With HISS, we obtain for Si dangling bond back-bonded to two N and one O near the Si<sub>2</sub>N<sub>2</sub>O/Si(001) interface (3.5 Å into the amorphous Si2N2O from interface 1, Fermi level at the VBM of Si, against H2 molecules) (remark: one site in one model; not checked against measurements) a formation energy in charge state +1, referenced to the H-passivated site of 2.25 eV, a formation energy in charge state 0, referenced to the H-passivated site of 1.90 eV and a formation energy in charge state -1, referenced to the H-passivated site of 3.58 eV.

With scalar-relativistic Hartree-Fock, we obtain for the isolated neutral Os–Os diatomic system (lowest electronic state found, head-on collision, by centre-of-mass energy) (remark: not checked against measurements; lacks spin-orbit coupling, which matters here) a r<sub>min</sub>(E = 3 eV) of 1.989 Å, a r<sub>min</sub>(E = 10 eV) of 1.701 Å, a r<sub>min</sub>(E = 30 eV) of 1.459 Å and a r<sub>min</sub>(E = 100 eV) of 1.217 Å.

With transition-state theory on rev-vdW-DF2//r2SCAN+rVV10, we obtain for the reaction O-[C4H12NSi]* + HfCp2Me2 → O-Hf(C5H5)2Me* + [C4H12NSi]Me (HfCp2Me2 = bis(cyclopentadienyl)dimethylhafnium) at a full inhibitor layer of bis(dimethylamino)dimethylsilane (bound by SiMe2(NMe2)2 + H* → SiC4H12N* + C2H7N; 2.1 per nm²), less one molecule per cell, on amorphous SiO<sub>2</sub> film surface with an areal OH density of 4.1/nm² (1.45 nm² cell, gas at 10 Pa) (remark: not checked against measurements; a higher saddle may lie on the way; from a constrained structure, not a true saddle; one patch of a glass that a learned potential made; the reference layer relaxed to a lower form; the slab has a lower form; with estimated vibrations) a log10 of the forward rate constant from the adsorbed state (s⁻¹) at 250 °C of -16.1.

With DD-PBE0 on HSE06 geometries, we obtain for a defect pair of a gallium vacancy and a hydrogen interstitial (V<sub>Ga</sub>–H<sub>i</sub>) in GaAs (charge 0, spin 1, about Cs symmetry, nucleus: As with 4 Ga at 2.45 to 2.48 Å, 4.08 Å from the atom with the most spin, mean of 2 alike) (remark: the ground state is unsure; the isotropic part lacks core polarization) an A<sub>iso</sub>(⁷⁵As) of 9.89 MHz and a ⁷⁵As dipolar hyperfine coupling A<sub>dip</sub> (A∥ = A<sub>iso</sub> + 2A_dip) of 8.24 MHz.

Calculations on substitutional iron (Fe<sub>Co</sub>) in hcp Co (#194) with GGA-PBEsol (remark: the same calculation in RPBE missed its lab check) yield a lowest principal value of the force dipole tensor (positive when it dilates the crystal) of 0.8 eV, an intermediate eigenvalue of the elastic dipole tensor (positive for lattice expansion) of 0.8 eV and a P<sub>1</sub> (elastic dipole principal values ordered P<sub>1</sub> ≥ P<sub>2</sub> ≥ P<sub>3</sub>, positive for dilatation of the crystal) of 2.2 eV.

With r2SCAN-D4/SMD//B3LYP-D4, we obtain for the aqueous cleavage of the Ge-H bond of GeH(GeH3)2-H (a cluster model of germanium) by water (helped by ethylenediamine) (3 further explicit waters, etchant at 1 mol/L, associative path) (remark: this method missed its lab check; in ωB97M-V/SMD it lies below a neighboring minimum, so is no barrier from that side) a relative Gibbs energy of the third transition state (hydrogen transfer, 25 °C, separated reactants = 0) of 117.8 kJ mol⁻¹.

Calculations on the gas-phase dissociative electron attachment e⁻ + CoOI2 → CoI2 + O⁻ with PBE0-D3(BJ)//ωB97X-D3(BJ) (remark: not checked against measurements; a ground state's spin is unsure; an electronic state is unsure) yield a minimum energy thermochemically required for the reaction at 0 K of 0.51 eV.

Calculations on an ordered monolayer of the sulfonic acid C18H38O3S (R-SO3H → RSO3* + ½ H2, R = octadecyl) on bare Ru(0001) surface (4.54 molecules per nm², 2 per cell) with rev-vdW-DF2 (remark: this kind of calculation missed its lab check; such changes were mostly too negative) yield a work function difference (coated minus uncoated) of -3.02 eV.